First-principles data

Crystal, Symmetry, System, Theory, Remark, Result
one Au atom on free-standing monolayer 1H-MoTe2 with one Te vacancy in the upper face, -, -, RPBE on r2SCAN+rVV10 geometries, "not checked against measurements; from below, a trap on the path costs more to leave", "E_b(top→bottom) through the sheet, referenced to the landing site 3.66 eV; penetration barrier from below, relative to the landing site 1.79 eV"
reaction Ir(acac)(CO)2(g) + 6 Al(CH3)2Cl(g) → IrAl3(s) + AlH2(acac)(g) + 2 AlCl3(g) + 6 C2H2(g) + 2 CO(g) + 11 H2(g), -, acac: acetylacetonate, r2SCAN+rVV10//rev-vdW-DF2, "this method missed its lab check, putting depositions too far uphill", electronic energy of reaction 19.04 eV; reaction free energy at 200 °C with each gas at 1 bar 8.58 eV; reaction free energy at 300 °C with each gas at 1 bar 6.91 eV; reaction free energy at 400 °C with each gas at 1 bar 5.21 eV
amorphous SiO2 with 4.1 OH per nm², -, "N atom (in a molecule with no bond to the surface; bonded to H and 2 Si; accepting an H bond from O, donating an H bond to O) of intact adsorbed SiMe3(NHSiMe3), coverage 0.69 per nm²", HSE06 ΔSCF on r2SCAN+rVV10 geometries, "not checked against measurements; one small patch, and a learned potential made the glass; the surface is metastable, as it has a lower form", core-level N 1s binding-energy shift (relative to N bonded to H and 2 Si in gaseous SiMe3(NHSiMe3)) 0.15 eV
interstitial H in amorphous InGaZnO4 of low density (4.75 g/cm³), -, "mean over samples, Fermi level at the conduction band minimum, against ½H2", DD-PBE0, "a learned potential made the glass; the activation energy is too high, to judge by measurements", "E_f + E_m (lowest formation energy, long-range migration barrier), q = +1 1.24 eV"
bare Cu(111), -, "HfI4 adsorbed on a full inhibitor layer of 3-hexyne (bound by hexyne → C6H9* + ½ H2; 2.7 per nm²), less one molecule per cell,, 1.48 nm² cell, gas at 10 Pa", transition-state theory on rev-vdW-DF2//r2SCAN+rVV10, "not checked against measurements; the inhibitors move aside, over an unknown barrier; with estimated vibrations", "log10(equilibrium coverage) of the molecularly adsorbed species at 250 °C, as a fraction of sites and with reactions neglected 0.0"
SiH₃SiHSiH₃(ads) on NbSi₂(10-12) with Si termination, -, -, rev-vdW-DF2, "this method missed its lab check; some starts fell apart, so it may be short-lived", formation energy referenced to gas-phase SiH₄ and H₂ -1.65 eV
gas-phase dissociation HfF4(AsH3)⁻ → HfF3(AsH3)⁻ (as loosely held pieces) + F, -, -, ωB97M-V//ωB97X-D3(BJ), not checked against measurements, E_diss at 0 K 6.08 eV
AlHCl(ads) on Al₃Ta(110) with Al termination, -, -, rev-vdW-DF2, this method missed its lab check, ΔE_form with Al(s) and HCl(g) as reference states -1.66 eV
ClNa, No. 225, "(110) face, 15.8 Å slab, relaxed in the 1×1 cell, cut between atomic planes 1.98 Å apart, with Na and Cl outermost on both sides, for the outermost Cl atom", r2SCAN, -, outward displacement from the ideal bulk position 0.00 Å; in-plane displacement from the bulk position 0.00 Å; Bader charge -0.88 e; closest Cl-Na contact 2.744 Å
Si₂Zr, No. 63, "off-center H_Si, the 4c Si site whose nearest neighbor is Si at 2.39 Å", PBEsol, not checked against measurements, ΔE_f relative to the most stable H site (Zr-rich limit set by E_f = 0 for a native defect) 0.00 eV; ΔE_f relative to the most stable H site (Si-rich limit set by E_f = 0 for a native defect) 1.24 eV; relative formation energy of H (most stable site = 0) at chemical potentials midway between the two limits 0.00 eV
zinc-blende GaP, F-43m, "O on P's site next to a vacancy of Ga, in its lowest form at each charge", HSE06, not checked against measurements, "ΔE_form at ε_vol = -1.5% (hydrostatic), q = -2, E_F at VBM -214 meV; ΔE_form at ε_vol = +1.5% (hydrostatic), q = -2, E_F at VBM 189 meV; formation energy relative to the unstrained crystal at -2% biaxial strain in the (001) plane, most stable orientation, defect charge -2, Fermi energy at the valence band edge -531 meV; formation energy relative to the unstrained crystal at +2% biaxial strain in the (001) plane, most stable orientation, defect charge -2, Fermi energy at the valence band edge -24 meV; ΔE_form (-1% strain, uniaxial stress ∥ [110], q = -2, E_F at VBM, most stable orientation) -229 meV; ΔE_form (+1% strain, uniaxial stress ∥ [110], q = -2, E_F at VBM, most stable orientation) -27 meV"
the reaction Rh(C2H4)2Cp(g) + 3/2 Al(CH3)2Cl(g) → RhAl(s) + 1/2 AlCl3(g) + CpH(g) + 2 C2H4(g) + 3/2 C2H2(g) + 5/2 H2(g), -, -, optB88-vdW//rev-vdW-DF2, "this method missed its lab check, putting depositions too far uphill", electronic energy of reaction 3.21 eV; reaction free energy at 200 °C with each gas at 1 bar -0.37 eV; reaction free energy at 300 °C with each gas at 1 bar -0.98 eV; reaction free energy at 400 °C with each gas at 1 bar -1.60 eV
isolated neutral Fe–Lu atom pair, -, "lowest electronic state found, positive if the Lu end is positive", scalar-relativistic r2SCAN, -, dipole moment at a separation of 0.3 Å 0.00 D; dipole moment at a separation of 0.35 Å 0.67 D; dipole moment at a separation of 0.4 Å 0.15 D; dipole moment at a separation of 0.45 Å -1.80 D; dipole moment at a separation of 0.5 Å 0.19 D; dipole moment at a separation of 0.6 Å 0.81 D
Gd-doped monoclinic ZrO₂ (P21/c) with Gd on 6.25% of cation sites and charge-compensating vacancies on 1.56% of O sites, -, "clamped to the polar phase's (111) plane at +1% biaxial strain, in its own lowest orientation, one quasi-random Zr30Gd2O63 cell", r2SCAN+rVV10, -, effective coordination number of Gd 6.8; mean bond length of gadolinium atoms 2.292 Å; effective coordination number of Zr 6.5; mean bond length of zirconium atoms 2.132 Å; effective coordination number of O 3.3; mean bond length of oxygen atoms 2.135 Å
Cl-covered Si(001)-2×1, -, "reaction SiCl2(g) + Cl* → SiCl3* (insertion in a surface bond) at a surface Ge atom next to Ge, 2.36 nm² cell", transition-state theory on ωB97M-V//r2SCAN+rVV10 with a CCSD(T) cluster correction, not checked against measurements, "lg(r/s⁻¹) per free surface site, gas → TS, 1 Torr, 400 °C -0.1; lg(r/s⁻¹) per free surface site, gas → TS, 1 Torr, 600 °C 0.3; lg(r/s⁻¹) per free surface site, gas → TS, 1 Torr, 800 °C 0.6; lg(r/s⁻¹) per free surface site, gas → TS, 1 Torr, 1000 °C 0.8; log10 of the rate constant in s⁻¹ from the adsorbed state at 400 °C 8.8; log10 of the rate constant in s⁻¹ from the adsorbed state at 600 °C 9.5"
"CoSi₂(111) without adsorbates, its outer trilayer consisting of one Co plane between two Si planes", -, "Cl atom (bonded to Si and Co of the surface) of reacted InCl3 (split into Cl2In (on Co and Si) and Cl (on Co and Si)), coverage 0.91 per nm²", PBEsol ΔSCF on r2SCAN+rVV10 geometries, not checked against measurements; other products may be lower, "chemical shift of the chlorine 2p3/2 binding energy relative to chlorine bonded to indium in InCl₃ vapour, corrected by adding the work function of the adsorbate-free surface -1.90 eV"
a-Al₂O₃ with a surface OH coverage of 7.2 per nm², -, "reaction C11H19O2* + H* → Hthd at a full inhibitor layer of 2,2,6,6-tetramethyl-3,5-heptanedione (enol) (bound by Hthd + OH* → C11H19O2* + H2O; 1.8 per nm²), 1.11 nm² cell", transition-state theory on HSE06-D3(BJ)//r2SCAN+rVV10, r2SCAN+rVV10 missed its lab check on layers' densities and losses; one patch of a glass that a learned potential made; the slab has a lower form, E_A (Arrhenius) for volatile product desorption at 250 °C 1.26 eV; log10 of the first-order rate constant for desorption of the gaseous product in s⁻¹ at 250 °C 6.3
"OH⁻ formation from gaseous Ta(OH)₂ by electron-induced ion-pair dissociation, leaving Ta(OH)⁺", -, -, CCSD(T)//ωB97X-D3(BJ), not checked against measurements; a ground state's spin is unsure, "E_th (thermochemical, 0 K) 10.99 eV"
an isolated pair of neutral Cl and Te atoms, -, "lowest electronic state found, relative to the separate atoms", scalar-relativistic MP2, not checked against measurements, interatomic potential at 1.5 Å 18.40 eV; interatomic potential at 1.6 Å 10.58 eV; interatomic potential at 1.8 Å 1.998 eV; interatomic potential at 2 Å -1.462 eV; interatomic potential at 2.2 Å -2.568 eV
monoclinic HfO2, P21/c, "interstitial H next to interstitial H, charge -1, spin 1/2, about Ci symmetry, nucleus: O with 4 Hf at 2.13 to 2.28 Å, 2.73 Å from the atom with the most spin, mean of 2 alike", DD-PBE0 on HSE06 geometries, this charge is never the stable one, isotropic hyperfine interaction with the oxygen-17 nucleus -4.16 MHz; ¹⁷O axial hyperfine parameter b with A∥ = a + 2b -2.67 MHz; oxygen-17 quadrupole coupling constant (QCC) 0.70 MHz; spin density integrated over the atom's Voronoi cell 0.023 electrons
the reaction CH2C(CH)CCH* → CH2C(C)CCH* + H* on Ru/Si-terminated CsCl-type RuSi(110), -, -, optB88-vdW//rev-vdW-DF2, not checked against measurements, "reaction energy E_rxn, non-interacting separate adsorbates 0.71 eV"
electron-impact fragmentation of TaCl₅(AsH₃) gas into the cation TaCl₄(AsH₃)⁺ and the atomic anion Cl⁻, -, -, B2GP-PLYP-D3(BJ)//ωB97X-D3(BJ), not checked against measurements, "E_th (thermochemical, 0 K) 6.97 eV"
gas-phase reaction WCl5 + Si(OH)(NH2)3 → W(OSi(NH2)3)Cl4 + HCl, -, second reactant: a molecular model of a silanol on nitride; surface modeled: silicon nitride, PW6B95-D3(BJ)//ωB97X-D3(BJ), not checked against measurements; strong spin-orbit coupling is left out, ΔH_rxn at 298 K -62.5 kJ mol⁻¹
gaseous SbFBr⁻, -, anion of: bromofluoroantimony, ωB97M-V//ωB97X-D3(BJ), a ground state's spin is unsure, spin degeneracy of the electronic ground state 1
(100) HfF₄, -, "top Hf atom (originally bonded to 6 F) carrying 3 hfac (the surface has 3 F fewer), 1.52 nm² cell", r2SCAN+rVV10, a state may be metastable; crowded by its periodic images, "q_Bader(Hf) 2.96 e; overall QTAIM (Bader) charge of the ligands -2.04 e; outward atomic displacement of Hf 0.19 Å; shortest hafnium–surface bond length 2.08 Å; CN of Hf to the surface (remaining bonds, excluding ligands) 5"
clean (110) surface of RuAl, -, "F atom (bonded to Ti, and to Al of the surface; one of 2 alike) of intact adsorbed TiF4, coverage 1.00 per nm²", RPBE ΔSCF on r2SCAN+rVV10 geometries, "its lab check passed, but had no case like this", BE(F 1s) relative to the Fermi edge with single-line experimental calibration 684.53 eV
4H-CSi, -, "Oᵢ–Cᵢ pair, 4H polytype, charge +1, spin 1/2, about Cs symmetry, nucleus: O with 1 C at 1.46 Å and 2 Si at 1.67 to 1.74 Å, part of the defect, 2.18 Å from the atom with the most spin", r2SCAN on HSE06 geometries, -, oxygen-17 quadrupole coupling constant (QCC) 7.13 MHz; spin density integrated over the atom's Voronoi cell 0.004 electrons
monoclinic O₂Zr, -, "C_O, charge +1, spin 1/2, on the O site with 3 Zr at a mean 2.09 Å, about C1 symmetry, nucleus: Zr with 6 O at 2.05 to 2.30 Å and 1 C at 2.50 Å, 2.5 Å from the atom with the most spin", PBEsol on HSE06 geometries, this charge is never the stable one; the isotropic part lacks core polarization, axial hyperfine parameter b of ⁹¹Zr (defined by A∥ = a + 2b) -9.49 MHz
amorphous In-Ga-Zn oxide (In:Ga:Zn = 3:2:1), -, "Ga atom (bonded to 5 O; 3.30 Å from the defect) at interstitial H (charge +1; as a hydroxyl; nearest metals In at 2.4 Å, In at 2.6 Å, Ga at 2.6 Å, Ga at 2.6 Å and Zn at 2.7 Å)", HSE06 on r2SCAN geometries, such values missed their lab check; a learned potential made the glass, ⁷¹Ga quadrupole coupling C_Q (eQV_zz/h) -13.8 MHz
"ZrO₂ (polar orthorhombic, No. 29) doped with Gd and Ta on 6.25% and 6.25% of the cation sites respectively", -, "stress-free, one quasi-random Zr28Gd2Ta2O64 cell, lowest unconstrained path found for polarization reversal in 32 formula units", PBEsol, not checked against measurements; its saddle is one of uniform reversal, energy barrier for polarization reversal 29.5 meV per formula unit
the reaction Mo(CH3C(CH2)(CH3)N)((CH3)3CN)(N(CH3)2)2* → Mo((CH3)3CN)(N(CH3)2)2* + CH3C(CH2)(CH3)N* on Mo(321), -, -, rev-vdW-DF2, this method missed its lab check, E_a from the adsorbed reactant 0.88 eV
Al(CH3CH(CH3)O)(N(CH3)2) adsorbed on Al-terminated γ-TiAl(110), -, -, RPBE//rev-vdW-DF2, the same calculation in rev-vdW-DF2 missed its lab check, "E_form (ref. Al(s), CH₄(g), H₂O(g), NH₃(g), H₂(g)) 2.98 eV"